Relaxed structures from a DFT study of N on O's site near the interface of Al2O3 on Al0.25Ga0.75N(0001)

They can include metastable forms and reference structures, such as a clean host or a free molecule. Learned potentials proposed many of the starting structures, and made any amorphous part.

A periodic cell (Al142Ga112H8N151O157, charge +1, net moment 2 μB), relaxed in HSE06:
570
Lattice="11.037 11.47 0 -11.92 11.47 0 -0.3357 -0.4538 23.5157" pbc="T T T"
N -8.42 12.366 0.02
N 3.05 12.353 0.018
N 5.137 14.647 0.043
N -6.335 14.656 0.045
N 2.541 3.987 0.096
N -0.522 4.786 0.125
N -3.629 5.489 0.066
N 0.801 10.089 0.066
N 2.091 15.466 0.124
N -0.959 16.264 0.14
N -4.059 16.97 0.092
N 0.366 21.554 0.079
N 0.36 1.678 0.207
N 4.71 6.293 0.21
N -4.552 8.593 0.187
N 6.92 8.596 0.19
N -0.079 13.152 0.212
N -3.175 13.871 0.18
N 8.284 13.864 0.157
N 4.274 17.759 0.207
N 1.737 7.077 0.278
N -1.434 7.838 0.32
N -7.522 9.334 0.256
N 3.946 9.329 0.254
N -2.36 10.919 0.328
N 9.118 10.923 0.329
N -5.377 11.638 0.325
N 6.094 11.632 0.322
N 1.3 18.551 0.292
N -1.873 19.315 0.341
Al -6.734 12.929 0.741
Al 4.731 12.927 0.73
Ga -9.741 13.65 0.734
Ga 1.746 13.647 0.731
Ga -4.546 15.193 0.709
Ga 6.906 15.187 0.691
Ga -1.004 2.998 0.761
Ga 1.231 5.251 0.802
Ga -1.906 5.999 0.812
Ga -4.935 6.762 0.779
Ga -8.906 10.62 0.768
Ga 2.565 10.624 0.763
Ga -0.52 11.339 0.813
Ga -1.427 14.476 0.779
Ga -7.599 15.943 0.774
Ga 3.881 15.932 0.77
Ga 0.793 16.723 0.82
Ga -2.335 17.473 0.833
Ga -5.377 18.237 0.788
Ga -0.963 22.804 0.817
Al 3.486 7.577 0.852
Ga 0.356 8.351 0.853
Ga -2.806 9.091 0.898
Ga 8.667 9.094 0.905
Al -5.804 9.837 0.866
Al 5.662 9.836 0.866
Al -3.626 12.187 0.892
Al 7.84 12.185 0.886
Al 3.052 19.044 0.852
Ga -0.08 19.816 0.872
N -0.965 2.967 2.709
N 4.314 4.489 2.726
N -4.956 6.799 2.734
N 6.52 6.798 2.741
N 3.396 7.56 2.736
N -8.926 10.672 2.723
N 2.548 10.668 2.722
N -6.748 12.868 2.675
N 4.726 12.863 2.674
N -9.767 13.64 2.701
N 1.711 13.639 2.705
N -1.402 14.442 2.725
N -4.523 15.197 2.698
N 6.954 15.195 2.687
N 3.872 15.961 2.728
N 2.958 19.033 2.738
N 1.242 5.299 2.752
N -1.868 6.012 2.763
N 0.391 8.305 2.792
N -2.754 9.089 2.814
N 8.722 9.09 2.82
N -5.818 9.893 2.75
N 5.656 9.889 2.751
N -0.532 11.371 2.755
N 10.947 11.369 2.756
N -3.678 12.153 2.768
N 7.797 12.151 2.763
N 0.8 16.773 2.77
N -2.307 17.484 2.781
N -0.048 19.777 2.807
Ga 2.549 3.976 3.35
Al -5.416 11.653 3.343
Al 6.057 11.652 3.339
Al -8.477 12.403 3.341
Al 2.999 12.4 3.339
Ga -6.282 14.666 3.328
Ga 5.193 14.663 3.32
Ga 0.363 1.696 3.357
Ga -0.53 4.746 3.378
Ga -3.65 5.502 3.356
Ga 4.75 6.286 3.355
Al 1.68 7.044 3.374
Ga -1.412 7.806 3.382
Ga -4.525 8.578 3.405
Ga 6.949 8.579 3.41
Ga -7.609 9.366 3.351
Ga 3.864 9.367 3.35
Ga 0.807 10.115 3.399
Ga -2.315 10.888 3.397
Ga 9.16 10.889 3.397
Ga -0.075 13.166 3.364
Ga -3.184 13.945 3.364
Ga 8.289 13.945 3.354
Ga 2.108 15.444 3.351
Ga -0.967 16.218 3.396
Ga -4.089 16.976 3.367
Ga 4.311 17.753 3.353
Al 1.243 18.514 3.384
Ga -1.853 19.278 3.393
Ga 0.368 21.586 3.403
N 6.076 11.648 5.239
N -5.401 11.65 5.243
N 0.312 1.721 5.312
N -2.699 2.476 5.311
N 2.543 3.976 5.298
N -0.553 4.706 5.336
N -3.67 5.544 5.308
N -6.687 6.315 5.31
N 4.792 6.314 5.311
N 1.663 7.035 5.272
N -1.446 7.838 5.331
N -7.64 9.387 5.3
N 3.836 9.386 5.3
N -10.653 10.127 5.346
N 0.822 10.127 5.343
N -2.308 10.84 5.348
N 9.171 10.838 5.347
N -8.516 12.369 5.256
N 2.96 12.367 5.255
N -0.131 13.192 5.319
N -3.14 13.948 5.32
N -6.278 14.686 5.283
N 5.199 14.684 5.277
N 2.1 15.446 5.302
N -4.112 17.015 5.319
N 1.223 18.505 5.281
N -1.886 19.309 5.341
N -4.492 8.563 5.355
N 6.985 8.561 5.359
N -0.994 16.178 5.352
Ga 2.095 2.193 5.944
Al -0.978 2.958 5.941
Ga -4.068 3.734 5.912
Ga 4.318 4.508 5.894
Ga 1.22 5.255 5.947
Ga -1.877 6.027 5.914
Al -4.951 6.806 5.906
Al 6.526 6.806 5.915
Ga -8.05 7.583 5.918
Ga 3.427 7.582 5.916
Ga 0.345 8.328 5.933
Al -2.746 9.086 5.929
Al 8.731 9.084 5.933
Ga -5.848 9.869 5.913
Ga 5.628 9.868 5.912
Al -8.927 10.632 5.924
Al 2.548 10.632 5.923
Ga 7.84 12.149 5.92
Ga -3.636 12.151 5.927
Ga -6.745 12.901 5.903
Ga 4.731 12.899 5.897
Ga 1.653 13.662 5.948
Ga -4.507 15.204 5.924
Ga 3.876 15.977 5.89
Ga -2.318 17.497 5.928
Ga -0.094 19.797 5.94
Ga -0.091 -0.082 5.96
Ga -0.532 11.389 5.963
Al -1.418 14.428 5.952
Ga 0.781 16.723 5.956
N 4.267 4.498 7.834
N -4.949 6.809 7.794
N 6.526 6.807 7.803
N -2.728 9.102 7.824
N 8.748 9.096 7.828
N -8.911 10.609 7.823
N 2.563 10.609 7.824
N 4.714 12.917 7.848
N 3.824 15.968 7.831
N -0.058 -0.052 7.916
N 2.056 2.23 7.922
N -0.984 2.905 7.851
N -4.047 3.703 7.863
N 1.248 5.229 7.922
N -1.865 6.015 7.855
N -8.049 7.625 7.872
N 3.43 7.623 7.87
N 0.345 8.319 7.882
N -5.896 9.879 7.862
N 5.581 9.877 7.859
N -0.502 11.422 7.92
N -3.639 12.179 7.885
N 7.838 12.174 7.877
N -6.761 12.92 7.854
N 1.613 13.699 7.926
N -1.426 14.377 7.864
N -4.488 15.173 7.877
N 0.806 16.698 7.932
N -2.306 17.483 7.869
N -0.095 19.786 7.888
Al -2.738 2.449 8.445
Ga -6.723 6.3 8.411
Ga 4.752 6.298 8.421
Ga -4.519 8.619 8.431
Ga 6.955 8.62 8.437
Ga -6.298 14.71 8.445
Ga 5.18 14.706 8.433
Al 0.326 1.689 8.531
Al 2.569 3.975 8.474
Ga -0.577 4.722 8.49
Ga -3.641 5.525 8.457
Ga 1.675 7.058 8.5
Ga -1.424 7.796 8.497
Al -7.624 9.38 8.469
Al 3.853 9.381 8.466
Ga -10.667 10.095 8.531
Ga 0.805 10.098 8.533
Ga -2.287 10.89 8.495
Ga 9.192 10.885 8.488
Ga -5.421 11.665 8.5
Ga 6.053 11.663 8.495
Ga -8.524 12.392 8.502
Ga 2.951 12.393 8.507
Al -0.115 13.162 8.544
Al -3.176 13.922 8.463
Al 2.127 15.441 8.48
Ga -1.017 16.19 8.508
Ga -4.083 16.995 8.471
Ga 1.235 18.523 8.51
Ga -1.864 19.264 8.506
N -2.716 2.471 10.327
N -6.713 6.28 10.332
N 4.759 6.276 10.346
N -3.153 13.946 10.348
N 2.642 3.988 10.386
N -3.672 5.539 10.406
N -1.422 7.764 10.445
N -4.542 8.699 10.365
N 6.93 8.7 10.373
N -7.628 9.418 10.371
N 3.847 9.416 10.364
N -2.268 10.891 10.442
N 9.213 10.879 10.432
N -6.327 14.747 10.385
N 5.153 14.742 10.37
N 2.203 15.452 10.392
N -4.116 17.01 10.421
N 0.296 1.681 10.483
N -0.612 4.703 10.459
N 1.686 7.036 10.475
N -10.621 10.045 10.497
N 0.844 10.051 10.498
N -5.463 11.679 10.464
N 6.012 11.677 10.455
N -8.552 12.363 10.473
N 2.922 12.364 10.478
N -0.144 13.158 10.496
N -1.053 16.171 10.48
N 1.248 18.498 10.487
N -1.859 19.231 10.455
Ga -4.084 3.72 10.9
Ga 1.222 5.211 10.87
Ga -4.977 6.868 10.949
Ga -4.525 15.191 10.925
Ga 0.785 16.669 10.894
Ga 2.083 2.23 11.032
Al -1.037 2.935 11.006
Al 4.368 4.562 11.002
Ga 6.496 6.87 10.957
Ga -7.987 7.597 10.967
Ga 3.486 7.603 10.967
Ga -2.734 9.114 10.986
Ga 8.741 9.107 10.989
Al -5.883 9.908 10.977
Al 5.586 9.912 10.986
Ga 7.835 12.155 11.036
Ga -6.799 12.986 11.025
Ga 4.678 12.985 11.022
Al -1.471 14.405 11.046
Al 3.934 16.033 10.98
Ga 0.332 8.266 11.136
Al -8.925 10.61 11.112
Al 2.546 10.605 11.108
Ga -3.642 12.161 11.055
Ga 1.639 13.7 11.062
Ga -0.103 19.728 11.146
Ga -1.948 6.017 11.16
Ga -11.984 11.278 11.162
Ga -0.507 11.293 11.179
Ga -2.388 17.483 11.172
H -3.606 12.188 12.596
H 7.88 12.163 12.57
O 1.12 5.013 12.705
O -4.881 7.349 12.715
O 6.583 7.348 12.726
O -6.136 9.9 12.721
O 5.32 9.914 12.728
O 6.88 14.856 12.737
O 4.28 16.23 12.748
O 0.693 16.447 12.725
O -1.09 2.996 12.832
O -7.608 7.478 12.772
O 3.861 7.49 12.774
O -2.418 8.981 12.811
O -7.189 13.485 12.85
O 4.296 13.491 12.845
O -4.606 14.841 12.76
O -7.232 16.213 12.791
O -2.865 20.42 12.812
O -8.88 10.832 12.926
O 2.58 10.792 12.905
O -1.529 14.441 12.876
O 1.889 2.432 12.954
O -2.488 6.132 12.994
O 0.229 7.902 13.037
O -0.252 10.741 12.988
O 1.433 13.888 12.99
O -2.933 17.582 13.011
O -0.676 22.143 12.957
O -0.209 19.339 13.059
Al -3.326 7.671 13.543
Al -3.778 19.116 13.55
Al 0.521 3.539 13.561
Al -6.248 14.842 13.644
Al 5.24 14.861 13.62
Al -2.737 2.881 13.724
Al -6.155 8.277 13.684
Al 5.312 8.304 13.691
Al 0.067 15.007 13.663
Al 3.976 6.061 13.802
Al 0.825 6.399 13.772
Al -7.295 10.707 13.817
Al 4.15 10.74 13.834
Al -3.183 14.318 13.755
Al 3.542 17.505 13.794
Al 0.384 17.828 13.788
Al -0.917 9.215 13.936
Al -1.36 20.648 13.922
Al -8.604 13.604 13.98
Al 2.885 13.624 13.983
Al -10.37 11.165 14.172
Al 1.129 11.16 14.188
O 8.193 12.757 14.547
O -0.394 5.483 14.626
O -3.26 12.749 14.63
O -0.824 16.839 14.613
O 1.961 17.627 14.648
O 2.394 6.168 14.655
O -4.528 8.565 14.746
Al -2.17 5.736 14.78
O 6.959 8.562 14.754
O -6.453 11.882 14.834
O 5.093 11.873 14.821
O 3.708 14.992 14.847
Al -2.601 17.176 14.795
O 0.33 0.871 14.873
O -6.378 6.771 14.908
O 5.092 6.789 14.917
O -7.234 9.293 14.856
O 4.239 9.312 14.869
O -7.783 14.912 14.915
O -2.443 3.972 15.036
O -1.937 7.637 14.985
O 2.655 12.151 14.994
O -2.339 19.074 14.988
O 0.734 9.655 15.125
O -2.018 10.211 15.112
O 9.466 10.188 15.086
O -8.926 12.215 15.07
O -0.013 12.277 15.063
O -5.236 14.373 15.091
O 6.249 14.399 15.08
O -2.912 15.428 15.056
Al 9.647 11.913 15.159
O 0.3 21.172 15.158
O 0.805 3.438 15.293
Al -1.768 11.93 15.254
Al -4.921 12.549 15.433
Al 6.589 12.572 15.42
O 0.39 14.823 15.4
O -3.963 5.853 15.538
O -4.413 17.32 15.556
Al -3.487 9.549 15.827
Al 8.003 9.543 15.833
Al -4.975 7.241 16
Al 6.499 7.244 16.006
Al -3.97 4.142 16.181
Al -4.433 15.603 16.186
Al 0.418 2.02 16.293
Al -0.143 4.802 16.305
Al -0.565 16.211 16.33
Al 2.349 6.345 16.426
O -4.253 11.011 16.391
O 7.298 11.032 16.392
Al -7.476 12.227 16.391
Al 4.074 12.217 16.359
Al 1.916 17.798 16.419
Al -7.456 9.01 16.54
O -1.236 1.347 16.648
Al 4.023 9.026 16.557
Al 0.098 13.4 16.558
Al -7.612 15.268 16.649
Al 3.923 15.318 16.589
O -8.968 8.085 16.713
O 2.508 8.097 16.729
O -1.747 5.713 16.822
Al 0.977 9.109 16.771
O -1.623 12.757 16.78
O -2.178 17.174 16.835
Al 0.55 20.563 16.78
O 0.749 6.137 16.929
Al -1.865 7.493 16.905
O 0.305 17.598 16.884
Al -2.28 18.952 16.897
O -3.518 8.192 16.983
O -5.822 12.8 17.042
O 5.723 12.807 17.034
O -3.935 19.657 16.983
O 3.381 13.725 17.138
O -6.179 7.937 17.218
O 5.305 7.943 17.228
O -6.015 15.85 17.245
O 5.501 15.873 17.24
O 3.247 5.096 17.313
O -0.686 8.777 17.301
O -7.56 10.636 17.299
O 3.956 10.656 17.302
O -8.171 13.699 17.328
O 2.837 16.571 17.291
O -1.11 20.242 17.31
O -0.148 3.405 17.496
O -0.66 14.88 17.553
O -2.959 3.701 17.659
N -10.6 12.512 17.697
O -3.444 15.181 17.676
Al -1.841 2.378 17.923
Al -4.781 11.756 17.922
Al 6.748 11.767 17.923
O 1.06 12.795 17.999
Al -2.324 13.857 17.951
O -9.893 9.743 18.395
O 1.558 9.8 18.359
Al -2.406 5.255 18.55
O -3.451 12.568 18.639
O 8.092 12.575 18.642
Al -2.827 16.721 18.557
Al 2.815 13.696 18.811
O -1.772 7.12 18.868
Al -6.404 7.568 18.941
O -2.185 18.614 18.884
Al 5.063 7.586 18.952
Al -1.206 9.21 18.979
Al -5.968 16.054 19.047
Al -1.657 20.615 19
O -5.599 10.701 19.083
O 5.914 10.719 19.08
Al 1.075 11.381 19.101
Al -8.376 13.757 19.123
Al 5.448 16.005 19.059
O 2.156 3.497 19.233
Al 2.921 5.224 19.23
O -2.803 10.024 19.218
O 8.689 10.018 19.224
Al -7.414 10.53 19.199
Al 4.088 10.573 19.213
O -0.64 10.923 19.187
Al -10.375 11.261 19.198
O 1.656 15.051 19.218
Al 2.494 16.667 19.247
O -1.059 22.342 19.218
Al 0.291 3.403 19.316
O 4.664 5.908 19.299
O -7.734 8.701 19.281
O 3.737 8.73 19.263
Al -0.175 14.831 19.337
O 4.212 17.379 19.305
O -0.798 2.001 19.392
O -0.826 4.842 19.44
O 1.688 6.551 19.379
O -8.589 11.972 19.435
O 1.245 18.003 19.372
Al 1.938 8.366 19.527
O 2.95 11.99 19.468
O -1.388 13.538 19.481
O 4.337 14.66 19.534
O -1.275 16.319 19.488
O -3.947 5.107 19.574
Al 9.426 11.836 19.564
Al -2.086 11.86 19.559
O -6.941 14.666 19.629
O -4.36 16.618 19.592
Al 1.513 19.785 19.556
Al -0.193 6.573 19.674
Al -4.38 9.608 19.725
Al 7.106 9.612 19.729
Al -0.622 18.027 19.709
O -4.987 8.015 19.808
O 6.488 8.023 19.815
O 0.115 8.417 19.947
O -0.312 19.874 19.987
O 1.139 11.118 21.019
O -10.327 11.087 21.062
O 0.546 3.552 21.194
O 3.074 5.011 21.151
O -7.514 10.526 21.174
O 3.982 10.527 21.187
O 6.272 13.471 21.22
O 0.1 14.995 21.222
O 2.609 16.495 21.177
O 2.041 8.585 21.345
O -2.614 11.992 21.297
O 8.868 12.006 21.284
O -5.167 13.435 21.288
O -8.496 13.655 21.32
O -0.683 6.265 21.438
O -9.422 8.56 21.367
O 2.96 13.664 21.431
Al 4.778 14.318 21.421
O 5.353 16.141 21.421
O -2.532 3.752 21.465
Al -3.889 5.036 21.513
O -4.249 9.675 21.495
O 7.234 9.684 21.499
Al -6.595 14.353 21.529
O -2.976 15.241 21.497
O -6.094 16.177 21.482
Al -4.305 16.533 21.55
O -1.113 17.744 21.472
O -3.467 6.834 21.604
O -6.651 7.549 21.605
O 4.816 7.559 21.597
O -1.458 9.186 21.618
Al 0.471 9.518 21.634
Al -8.737 11.819 21.596
Al 2.736 11.84 21.55
O -3.903 18.326 21.621
O -1.899 20.658 21.632
Al 2.241 3.55 21.732
Al -0.888 4.46 21.742
Al -1.32 15.929 21.748
Al 0.031 20.943 21.658
Al -4.853 7.988 21.757
Al 6.619 8.001 21.763
Al -3.547 13.503 21.804
Al 7.883 13.503 21.783
Al 1.796 15.017 21.755
Al 4.473 5.816 21.861
Al -7.8 8.91 21.907
Al 3.662 8.923 21.904
Al 4.029 17.273 21.856
Al -1.855 7.449 22.009
Al -2.732 10.387 22.024
Al 8.749 10.398 22.026
Al -2.292 18.924 22.033
H 0.011 1.199 22.704
H -0.426 12.679 22.709
H 1.372 6.655 22.776
H -5.672 11.169 22.817
H 5.786 11.157 22.814
H 0.932 18.117 22.79
